Computed values

WOsSiB (Cmcm)
functional: r2SCAN
magnetization M: 0.00 Bohr magnetons per atom